At the r2SCAN level, Sr_Hf–V_O in monoclinic hafnia in P2_1/c, No. 14 (charge 0, on the O site with 3 Hf at 2.04 to 2.14 Å) (remark: such values missed their lab check, which had only other elements; the frozen core may make Hf's shifts 10 to 20% too large) shows a Hf 4f XPS binding energy shift from the pristine host (initial-state approximation, one atom 2.8 Å away from the defect center) of -0.07 eV, a Hf 4f XPS binding energy shift from the pristine host (initial-state approximation, one atom 3.0 Å away from the defect center) of 0.28 eV and a Hf 4f XPS binding energy shift from the pristine host (initial-state approximation, one atom 3.8 Å away from the defect center) of -0.18 eV.